First-principles data

Within r2SCAN+rVV10, the band of the O-H stretch of OH bonded to Hf and Si (one mode per cell) at the reacting site before the step Hf-O-H* + TiCl4 → Hf-O-TiCl3* + HCl (earlier: HfCl4 binds at O-H and loses Cl as HCl, then H2O replaces the grafted group's Cl with OH, releasing HCl (three times)) on α-cristobalite SiO2(101) with 4.9 single silanols per nm² (1.6 nm² cell) (remark: not checked against measurements) is found to have an infrared intensity (per cell, field normal to the surface) of 15 km/mol.